formula  case  method  remark  result
gas-phase reaction TaEt5 + H2S → TaEt4(SH) + C2H6  -  ωB97M(2)//PBE0-D3(BJ)  not checked against measurements; the barrier from the reactants' complex may be much higher  activation enthalpy at 298 K (one step, from separated reactants) 21.9 kJ/mol
the gas-phase reaction Bi(OtBu)3 + H2O → Bi(OH)(OtBu)2 + tBuOH  -  ωB97M-V//PBE0-D3(BJ)  not checked against measurements; the barrier from the reactants' complex may be much higher  activation enthalpy at 298 K (one step, from separated reactants) 19.3 kJ/mol; Gibbs energy of activation at 298 K and 1 bar (one step, from separated reactants) 70 kJ/mol; Gibbs energy of activation at 500 K and 1 bar (one step, from separated reactants) 104 kJ/mol; Gibbs energy of activation at 700 K and 1 bar (one step, from separated reactants) 138 kJ/mol
gas-phase reaction Sc(NiPr2)3 → ScH(NiPr2)2 + iPrN=CMe2  -  ωB97M-V//PBE0-D3(BJ)  not checked against measurements; the saddle lies below the separated products  activation enthalpy at 298 K (one step) 85.5 kJ/mol; Gibbs energy of activation at 298 K and 1 bar (one step) 85 kJ/mol; Gibbs energy of activation at 500 K and 1 bar (one step) 85 kJ/mol; Gibbs energy of activation at 700 K and 1 bar (one step) 85 kJ/mol
gas-phase reaction of RhCl(CO) with SiH4 giving the oxidative-addition product RhH(SiH3)Cl(CO)  -  ωB97M-V//ωB97X-D3(BJ)  this method missed its lab check on activation energies  activation enthalpy at 298 K (from separated reactants, triplet path) 72.8 kJ/mol
gas-phase reaction Ti(OEt)4 + NH3 → Ti(NH2)(OEt)3 + EtOH  -  PBE0-D3(BJ)  not checked against measurements; the saddle lies below the separated products; the barrier from the reactants' complex may be much higher  activation enthalpy at 298 K (one step, from separated reactants) 48.6 kJ/mol; activation entropy at 298 K and 1 bar (one step, from separated reactants) -165 J/(mol K)
the gas-phase reaction SiH3(NiPr2) → SiH(NiPr2) + H2  -  PBE0-D3(BJ)  the same calculation in ωB97M-V missed its lab check  activation enthalpy at 298 K (one step) 237.6 kJ/mol; activation entropy at 298 K and 1 bar (one step) -5 J/(mol K)
the gas-phase reaction Sn(NMe2)4 + HF → SnF(NMe2)3 + HNMe2  -  r2SCAN-D4//PBE0-D3(BJ)  not checked against measurements; the reactants first form a complex; the barrier from the reactants' complex may be much higher  activation enthalpy at 298 K (one step, from separated reactants) -68.4 kJ/mol
the gas-phase addition CrO2Cl2 + NH3 → CrO(NH2)(OH)Cl2  -  CCSD(T)//ωB97X-D3(BJ)  not checked against measurements; a large T1 diagnostic  activation enthalpy at 298 K (from separated reactants, singlet path) 144.3 kJ/mol
gas-phase reaction ZnH(NH2) → Zn + NH3  -  CCSD(T)//PBE0-D3(BJ)  not checked against measurements  activation enthalpy at 298 K (one step) 262.7 kJ/mol
gas-phase reaction MoF6 + H2 → MoHF5 + HF  -  ωB97M(2)//PBE0-D3(BJ)  not checked against measurements  activation enthalpy at 298 K (one step, from separated reactants) 175.1 kJ/mol
gas-phase reaction Ni(tmeda)Cl2 → Ni(CH3N(CH2)CH2CH2N(CH3)CH3)Cl + HCl  tmeda: tetramethylethylenediamine  r2SCAN+rVV10//PBE0-D3(BJ)  the same calculation in ωB97M-V missed its lab check on main-group barriers; the saddle lies below the separated products; a bond opens before this saddle, over an unknown barrier  activation enthalpy at 298 K (one step) 189.1 kJ/mol
the gas-phase reaction GeBr4 + H2O → GeBr3(OH) + HBr  -  PBE0-D3(BJ)  not checked against measurements; the barrier from the reactants' complex may be much higher  activation enthalpy at 298 K (one step, from separated reactants) 90.4 kJ/mol; activation entropy at 298 K and 1 bar (one step, from separated reactants) -137 J/(mol K)
addition reaction MoOF4 + HI → Mo(OH)F4I in the gas phase  -  CCSD(T)//ωB97X-D3(BJ)  not checked against measurements; its basis overbinds saddles with such heavy atoms, so the barrier is probably too low  activation enthalpy at 298 K (from separated reactants, singlet path) 121.9 kJ/mol
reaction of WF6 with Si2H6 to form W(SiH3)F5 and SiH3F in the gas phase  -  ωB97M-V//ωB97X-D3(BJ)  not checked against measurements  activation enthalpy at 298 K (from separated reactants, singlet path) 192.2 kJ/mol
gas-phase reaction Nb(CH3)3Cl2 → Nb(CH2)(CH3)Cl2 + CH4  -  rev-vdW-DF2//PBE0-D3(BJ)  the same calculation in ωB97M-V missed its lab check on main-group barriers  activation enthalpy at 298 K (one step) 130.8 kJ/mol
gas-phase reaction Al(acac)(CH3)2 → Al(CH3C(O)CHC(CH2)O)(CH3) + CH4  acac: acetylacetonate  r2SCAN+rVV10//PBE0-D3(BJ)  the same calculation in ωB97M-V missed its lab check on main-group barriers  activation enthalpy at 298 K (one step) 204.3 kJ/mol